a-SiO$_2$ surface at a coverage of 4.1 OH/nm², band of the Si-O stretch of OH bonded to Si (mixed with the motion of the slab's own bonds; the lower in wavenumber of 2 such; one mode per cell) at the reacting site before the step O-H* + O-MoOCl3* → (O)2MoOCl2* + HCl (earlier: MoOCl4 binds at O-H and loses Cl as HCl), cell area 1.5 nm²
functional: rev-vdW-DF2
remark: such values missed their lab check in r2SCAN+rVV10; one small patch, and a learned potential made the glass
harmonic wavenumber: 909 1/cm